{"compound": "InGaZnO4 quenched into the amorphous state at 3 K ps⁻¹", "system": "O atom (bonded to 2 In and 1 Ga; 3.17 Å from the defect) at interstitial H (charge +1; as a hydroxyl; nearest metals Ga at 2.5 Å, Ga at 2.5 Å, In at 2.7 Å, In at 2.7 Å and In at 3.0 Å)", "method": "r²SCAN", "remark": "such values missed their lab check; a learned potential made the glass", "oxygen-17 quadrupolar coupling C_Q [MHz]": 5.68, "asymmetry η_Q of the quadrupole coupling tensor": 0.31}